DFT results

Q: What does ωB97M-V//PBE0-D3(BJ) give for the gas-phase reaction HfCl3(NEtMe) → HfCl3(NHMe) + C2H4 (remark: not checked against measurements)?
A: The one-step enthalpic barrier at 298 K is 328.5 kJ mol⁻¹, the one-step free-energy barrier, ΔG‡, at T = 298 K and p = 1 bar is 328 kJ mol⁻¹, the one-step free-energy barrier, ΔG‡, at T = 500 K and p = 1 bar is 329 kJ mol⁻¹ and the one-step free-energy barrier, ΔG‡, at T = 700 K and p = 1 bar is 329 kJ mol⁻¹.

Q: What does transition-state theory on HSE06-D3(BJ)//r2SCAN+rVV10 give for the reaction [C7H5O2]* + Ru(EtCp)2 → EtCp* + [C7H5O2]Ru(EtCp) (Ru(EtCp)2 = bis(ethylcyclopentadienyl)ruthenium) at a full inhibitor layer of benzoic acid (bound by PhCOOH + NH2* → C7H5O2* + NH3; 4.3 per nm²) on amorphous Si3N4 with 4.3 NH2 and 4.3 NH per nm² (1.16 nm² cell, gas at 10 Pa) (remark: not checked against measurements; from a constrained structure, not a true saddle; its edge-sharing tetrahedra may be unusually reactive; one patch of a glass that a learned potential made; the final products' energy is unknown; the slab has a lower form; with estimated vibrations)?
A: The log10(net TOF / s⁻¹) at 150 °C, without competing reactions is -124.5, the log10(net TOF / s⁻¹) at 250 °C, without competing reactions is -101.0 and the log10(net TOF / s⁻¹) at 350 °C, without competing reactions is -85.0.

Q: What does transition-state theory on optB88-vdW//r2SCAN+rVV10 give for the reaction Ru(EtCp)2 → C14H17Ru* + H* (by C-H scission, on the surface's metal atoms; Ru(EtCp)2 = bis(ethylcyclopentadienyl)ruthenium) at a full inhibitor layer of ethanol (bound by EtOH → C2H5O* + ½ H2; 6.7 per nm²) on clean (100) surface of TiN (1.78 nm² periodic slab, gas held at 10 Pa) (remark: not checked against measurements; assumes that the H is carried off; no saddle was found; other bonds change too; the products lie above the transition state; with estimated vibrations)?
A: The log10(net TOF / s⁻¹) at 150 °C, without competing reactions is -21.3, the log10(net TOF / s⁻¹) at 250 °C, without competing reactions is -17.4 and the log10(net TOF / s⁻¹) at 350 °C, without competing reactions is -14.7.

Task: estimate the a collision-limit estimate on ωB97M-V//PBE0-D3(BJ) result for the gas-phase reaction Co(CF3)(CO)4 → Co(CF3)(CO)3 + CO (remark: not checked against measurements; a ground state's spin is unsure).
Answer: upper limit of log10 k∞ (k∞ in s⁻¹) at 200 °C 6.2, upper limit of log10 k∞ (k∞ in s⁻¹) at 300 °C 8.4 and upper limit of log10 k∞ (k∞ in s⁻¹) at 400 °C 10.0

Q: What does DD-r2SCAN give for a N antisite on the O site in disilicon dinitride oxide in Cmc21 (charge-state-specific ground-state geometry) (remark: not checked against measurements)?
A: The defect relaxation volume in charge state -1 at EF = E_VBM is 4.2 Å³, the charge-state -1 relaxation volume, Fermi level pinned to the conduction band edge is -5.9 Å³, the strain derivative of the defect formation energy, dE_f/dε, for biaxial tension in the (001) plane, q = -1, EF at the VBM is -108 meV/% and the dE_f/dε (uniaxial stress ∥ [100], tensile ε > 0, q = -1, EF = E_VBM) is -98 meV/%.

Task: estimate the BEEF-vdW + harmonic transition-state theory on rescaled rev-vdW-DF2 geometries and vibrations result for O in-diffusion at Si-terminated Mo3Si(110) (4.4 oxygen adatoms per square nanometer (3 per cell), all left on the surface but the most weakly bound, which moves from its best surface site to its best buried site no deeper than 2.15 Å) (remark: not checked against measurements; the saddle leads to a state with a displaced host atom).
Answer: decimal logarithm of the rate constant k in reciprocal seconds at 200 °C -6.1, decimal logarithm of the rate constant k in reciprocal seconds at 300 °C -2.8 and decimal logarithm of the rate constant k in reciprocal seconds at 400 °C -0.4

Q: What does hybrid DFT (HSE06) give for interstitial H near the strained-Si0.75Ge0.25/Si(001) interface (pseudomorphic) (1.3 Å from interface 1 inside Si0.75Ge0.25, charge-dependent bonding: 2 Si at +1, 1 Si at -1) (remark: one site in one model; its depth differs with its charge; this method missed its lab check)?
A: The effective correlation energy U for defect charge q = 0 is -0.36 eV.

Q: What does r2SCAN-D4/SMD//B3LYP-D4 give for H2SO4-induced splitting of Si(OH)F2-OSiH3 (SiO2 model cluster) at its Si–O bond under aqueous conditions (reactants plus 3 explicit H2O, preformed etchant complex conc. 1 M, associative mechanism) (remark: this method missed its lab check)?
A: The ΔG(separated reactants → reactant complex) at 25 °C is 13.4 kJ mol⁻¹, the Gibbs free energy of the first transition state (Si-O bond formation) relative to the separated reactants at 25 °C is 39.4 kJ mol⁻¹, the Gibbs free energy of the first intermediate (adduct) relative to the separated reactants at 25 °C is 35.9 kJ mol⁻¹, the Gibbs energy ΔG of the 2nd intermediate (addition complex) relative to the infinitely separated reactants at 25 °C is 62.5 kJ mol⁻¹, the ΔG(separated reactants → Si-O cleavage TS3) at 25 °C is 67.8 kJ mol⁻¹ and the Gibbs free energy change from the separated reactants to the product complex at 25 °C is 37.7 kJ mol⁻¹.

Task: estimate the r2SCAN+rVV10 result for the reaction Mo(CO)5* + H2 → Mo(CO)4(H2)* + CO on OH-terminated amorphous Ta2O5 (4.7 groups/nm²) with Mo(CO)5* from Mo(CO)6 adsorption (CO given off as the byproduct) (1.27 nm² supercell) (remark: not checked against measurements; one patch of a glass that a learned potential made; the ligand could probably leave far faster unaided; the reference surface relaxed to a lower form; the saddle may be that of another motion; the slab has a lower form).
Answer: apparent activation energy relative to the separated reactants 0.95 eV

Task: estimate the r2SCAN+rVV10 result for one N2 molecule in SiO2 (amorphous, low density) (at the bottleneck of one simulation cell, within a ring of 9 Si and 9 O, centered 2.59 Å from the nearest atom of the unperturbed glass, shortest contact N···O 2.79 Å) (remark: the glass is a bond-switching model; one of the path's saddles is unconfirmed, so the barrier may be too low).
Answer: distance covered in the barrier-crossing hop 4.2 angstrom, max. net displacement of a matrix atom in the diffusion jump 0.0 angstrom, barrier height of that single hop above the higher of its two minima, at coarser numerical settings 0.20 eV and energy barrier for that single jump from its lower-energy side at coarser settings 0.22 eV

Q: What does ωB97M-V/SMD//B3LYP-D4 give for the third intermediate in the aqueous cleavage of the Nb-N bond of NbO(OH)2-NHNbO(OH)2 (a cluster model of the oxidised surface of a nitride of Nb) by H3PO4 (3 further explicit waters, etchant at 1 mol/L, a path on which the metal first binds the new group; at this point: with the bond whole and a new group other than water on the metal)?
A: The WBI(Nb–N_leaving) is 0.23, the central Nb atomic charge (IAO) is 1.82 e and the leaving-nitrogen IAO charge is -0.97 e.

Task: estimate the rev-vdW-DF2 result for MoO(NH3)Cl2(ad) → MoO(NH2)Cl2(ad) + H(ad) on β-Mo2N(001) (Mo/N-terminated) (remark: this method missed its lab check).
Answer: intrinsic activation energy of the surface step, from the adsorbed reactant 0.69 eV